DFT results

tetragonal lanthanum disilicide (LaSi2) [I4_1/amd], 0.2 at.% excess Si by RPBE + transition-state theory with r2SCAN vibrations (remark: the same calculation in r2SCAN missed its lab check on diffusion in compounds; leaves out a mechanism that could be faster; a lower path may exist) → Ea(Si, ⊥ c, 300 °C) for net transport, non-tracer 1.52 eV, log10 of the mass-transport (not tracer) diffusion coefficient of Si in cm²/s at 100 °C in the basal plane -21.2, log10 of the mass-transport (not tracer) diffusion coefficient of Si in cm²/s at 300 °C in the basal plane -14.1, log10 of the mass-transport (not tracer) diffusion coefficient of Si in cm²/s at 400 °C in the basal plane -12.1
orthorhombic rhodium silicide (RhSi) [Pnma], stoichiometric crystal by r2SCAN + transition-state theory with r2SCAN vibrations (remark: this method missed its lab check on diffusion in compounds; a lower path may exist) → diffusion activation energy Q of Si along [010] for net transport, not tracer diffusion, at 300 °C 3.05 eV, lg D of Si parallel to b at 100 °C, mass-transport diffusivity rather than tracer diffusivity, D in cm² s⁻¹ -42.6, lg D of Si parallel to b at 300 °C, mass-transport diffusivity rather than tracer diffusivity, D in cm² s⁻¹ -28.2, lg D of Si parallel to b at 400 °C, mass-transport diffusivity rather than tracer diffusivity, D in cm² s⁻¹ -24.2, frequency factor D0 of the silicon net-transport diffusivity (not the tracer value), b-axis direction 0.04 cm²/s, activation volume of the non-tracer, net-transport diffusivity of Si in the [010] direction 0.85 atomic volumes
tetragonal diplatinum silicide (Pt2Si) [I4/mmm], 0.2 at.% excess Pt by r2SCAN + transition-state theory with r2SCAN vibrations (remark: this method missed its lab check on diffusion in compounds; a lower path may exist) → diffusion activation energy Q of Si in the c direction at 300 °C (net atomic transport, not tracer) 3.12 eV, log₁₀(Dc / cm² s⁻¹) for net Si transport at 100 °C (non-tracer) -43.9, log₁₀(Dc / cm² s⁻¹) for net Si transport at 300 °C (non-tracer) -29.1, log₁₀(Dc / cm² s⁻¹) for net Si transport at 400 °C (non-tracer) -25.1, pre-exponential factor of the net-transport (non-tracer) diffusion coefficient of Si along the c axis 0.02 cm²/s, activation volume for net-transport (non-tracer) diffusion of Si along the c axis 0.57 atomic volumes
TiSi2 [Fddd], stoichiometric crystal, with a the shortest axis and c the longest by r2SCAN + transition-state theory with r2SCAN vibrations (remark: this method missed its lab check on diffusion in compounds; leaves out a mechanism that could be faster; a lower path may exist) → diffusion activation energy Q of Si in the c direction at 300 °C (net atomic transport, not tracer) 2.73 eV, log₁₀(Dc / cm² s⁻¹) for net Si transport at 100 °C (non-tracer) -37.6, log₁₀(Dc / cm² s⁻¹) for net Si transport at 300 °C (non-tracer) -24.7, log₁₀(Dc / cm² s⁻¹) for net Si transport at 400 °C (non-tracer) -21.1, pre-exponential factor of the net-transport (non-tracer) diffusion coefficient of Si along the c axis 0.2 cm²/s, activation volume for net-transport (non-tracer) diffusion of Si along the c axis 0.38 atomic volumes
orthorhombic palladium monosilicide (PdSi) [Pnma], stoichiometric crystal by r2SCAN + transition-state theory with r2SCAN vibrations (remark: this method missed its lab check on diffusion in compounds; a lower path may exist) → diffusion activation energy Q of Si along [010] for net transport, not tracer diffusion, at 300 °C 1.74 eV, lg D of Si parallel to b at 100 °C, mass-transport diffusivity rather than tracer diffusivity, D in cm² s⁻¹ -25.3, lg D of Si parallel to b at 300 °C, mass-transport diffusivity rather than tracer diffusivity, D in cm² s⁻¹ -17.1, lg D of Si parallel to b at 400 °C, mass-transport diffusivity rather than tracer diffusivity, D in cm² s⁻¹ -14.8, frequency factor D0 of the silicon net-transport diffusivity (not the tracer value), b-axis direction 0.02 cm²/s, activation volume of the non-tracer, net-transport diffusivity of Si in the [010] direction 0.82 atomic volumes
hexagonal pentatitanium trisilicide (Ti5Si3) [P6_3/mcm], 0.2 at.% excess Ti by RPBE + transition-state theory with r2SCAN vibrations (remark: the same calculation in r2SCAN missed its lab check on diffusion in compounds; a lower path may exist) → diffusion activation energy Q of Si in the c direction at 300 °C (net atomic transport, not tracer) 3.00 eV, log₁₀(Dc / cm² s⁻¹) for net Si transport at 100 °C (non-tracer) -43.6, log₁₀(Dc / cm² s⁻¹) for net Si transport at 300 °C (non-tracer) -29.6, log₁₀(Dc / cm² s⁻¹) for net Si transport at 400 °C (non-tracer) -25.7
cubic trimolybdenum silicide (Mo3Si) [Pm-3n], stoichiometric crystal by r2SCAN + transition-state theory with r2SCAN vibrations (remark: this method missed its lab check on diffusion in compounds; a lower path may exist) → Arrhenius activation energy of the Si net-transport diffusion coefficient (not the tracer one) at 300 °C 5.44 eV, log10 D_Si (cm²/s) at 100 °C, net transport, not tracer -72.8, log10 D_Si (cm²/s) at 300 °C, net transport, not tracer -47.1, log10 D_Si (cm²/s) at 400 °C, net transport, not tracer -40.0, D0 of Si for net transport (not tracer diffusion) 5 cm²/s, Va of D_Si (net-transport diffusivity, not tracer) 0.97 atomic volumes
tetragonal pentatungsten trisilicide (W5Si3) [I4/mcm], stoichiometric crystal by PBEsol + transition-state theory with r2SCAN vibrations (remark: the same calculation in r2SCAN missed its lab check on diffusion in compounds; leaves out a mechanism that could be faster; a lower path may exist) → diffusion activation energy Q of Si in the c direction at 300 °C (net atomic transport, not tracer) 2.03 eV, log₁₀(Dc / cm² s⁻¹) for net Si transport at 100 °C (non-tracer) -30.6, log₁₀(Dc / cm² s⁻¹) for net Si transport at 300 °C (non-tracer) -21.1, log₁₀(Dc / cm² s⁻¹) for net Si transport at 400 °C (non-tracer) -18.4
hexagonal niobium disilicide (NbSi2) [P6_222], stoichiometric crystal by RPBE + transition-state theory with r2SCAN vibrations (remark: the same calculation in r2SCAN missed its lab check on diffusion in compounds; a lower path may exist) → Ea(Si, ⊥ c, 300 °C) for net transport, non-tracer 2.68 eV, log10 of the mass-transport (not tracer) diffusion coefficient of Si in cm²/s at 100 °C in the basal plane -37.8, log10 of the mass-transport (not tracer) diffusion coefficient of Si in cm²/s at 300 °C in the basal plane -25.1, log10 of the mass-transport (not tracer) diffusion coefficient of Si in cm²/s at 400 °C in the basal plane -21.6
cubic cobalt disilicide (CoSi2) [Fm-3m], stoichiometric crystal by r2SCAN + transition-state theory with r2SCAN vibrations (remark: this method missed its lab check on diffusion in compounds; a lower path may exist) → Arrhenius activation energy of the Si net-transport diffusion coefficient (not the tracer one) at 300 °C 3.83 eV, Va of D_Si (net-transport diffusivity, not tracer) 0.44 atomic volumes
rhombohedral calcium disilicide (CaSi2) [R-3m], stoichiometric crystal by r2SCAN + transition-state theory with r2SCAN vibrations (remark: this method missed its lab check on diffusion in compounds; a lower path may exist) → diffusion activation energy Q of Si in the c direction at 300 °C (net atomic transport, not tracer) 5.21 eV, log₁₀(Dc / cm² s⁻¹) for net Si transport at 100 °C (non-tracer) -67.8, log₁₀(Dc / cm² s⁻¹) for net Si transport at 300 °C (non-tracer) -43.2, log₁₀(Dc / cm² s⁻¹) for net Si transport at 400 °C (non-tracer) -36.4, pre-exponential factor of the net-transport (non-tracer) diffusion coefficient of Si along the c axis 400 cm²/s, activation volume for net-transport (non-tracer) diffusion of Si along the c axis 2.61 atomic volumes
orthorhombic yttrium monosilicide (YSi) [Cmcm], stoichiometric crystal by RPBE + transition-state theory with r2SCAN vibrations (remark: the same calculation in r2SCAN missed its lab check on diffusion in compounds; a lower path may exist) → activation energy for net-transport (not tracer) diffusion of Si along the a axis at 300 °C 4.15 eV, log10 D_Si (cm²/s) at 100 °C, ∥ a, net transport, not tracer -56.0, log10 D_Si (cm²/s) at 300 °C, ∥ a, net transport, not tracer -36.4, log10 D_Si (cm²/s) at 400 °C, ∥ a, net transport, not tracer -31.0